crystal & symmetry & case & functional & remark & result \\
\hline
tantalum ruthenium phosphide (TaRu2P2) & #164 & - & SevenNet-l3i5 (machine-learned potential) & - & lowest ω_opt(Γ) (< 0 if imaginary) 87.81 cm-1 \\
zinc cadmium selenide (ZnCd4Se5) & #82 & - & PET-OMAD-S (machine-learned potential) & - & lowest ω_opt(Γ) (< 0 if imaginary) 48.58 cm-1 \\
barium yttrium niobium oxide (Ba2YNbO6) & #225 & biaxially strained by +1.6% in the (001) plane & PET-OMAD-S (machine-learned potential) & - & lowest ω_opt(Γ) (< 0 if imaginary) -89.98 cm-1 \\
Rb2CaSe2O8 & #166 & - & SevenNet-l3i5 (machine-learned potential) & - & lowest ω_opt(Γ) (< 0 if imaginary) -42.12 cm-1 \\
Zr2I5Br & #38 & - & rVV10 & - & lowest ω_opt(Γ) (< 0 if imaginary) 41.03 cm-1 \\
urea phase IV (CH4N2O) & - & external pressure of 1 GPa & r2SCAN+D3(BJ) & - & lowest ω_opt(Γ) (< 0 if imaginary) 82.35 cm-1 \\
intermetallic Mn2CoMg & #216 & - & SOGGA & not the ground state & lowest ω_opt(Γ) (< 0 if imaginary) 143.0 cm-1 \\
intermetallic Pt5Al6 & #71 & - & PBEsol & - & lowest ω_opt(Γ) (< 0 if imaginary) 58.81 cm-1 \\
C6H12N2S4 & #2 & external pressure of 1 GPa & r2SCAN+D3(BJ) & - & lowest ω_opt(Γ) (< 0 if imaginary) 78.01 cm-1 \\
Li2SiTe3 & #44 & - & vdW-DF-C09 & - & lowest ω_opt(Γ) (< 0 if imaginary) 35.76 cm-1 \\
calcium chromium oxide (Ca2Cr2O5) & #123 & - & MACE-MPA-0 (machine-learned potential) & not the ground state & lowest ω_opt(Γ) (< 0 if imaginary) -98.03 cm-1 \\
RbScO2 & R-3m & - & PBEsol & - & lowest ω_opt(Γ) (< 0 if imaginary) 92.60 cm-1; direction-averaged optical dielectric constant 4.109; directionally averaged long-wavelength refractive index 2.027; extraordinary minus ordinary refractive index -0.139 \\